DFT results

BaMgGe (P4/nmm), (001) surface, ending in Ba over Ge by r²SCAN => γ_surf 0.3 J/m2